First-principles data

* L12 Fe3Pt: MEAM (force field) energy relative to the P2/m structure -46.14 meV/atom
* Fe6IrAl (R-3m): HSE06 density of states within about 0.2 eV of the Fermi level 0.193 states/eV per atom, spin polarisation near the Fermi level 39.96 %, largest spin moment on one atom 3.291 μB
* Cu3Tl2SeS (#160): MACE-MPA-0 (machine-learned potential) elastic constant C44 14.40 GPa, Poisson's ratio (Hill average) 0.321, longitudinal speed of sound in a polycrystal 2.165 km/s, transverse speed of sound in a polycrystal 1.111 km/s, elastic Debye temperature 131.8 K
* Ba3RuFe2Se9 (#164): PBEsol net magnetic moment 0.6 μB per atom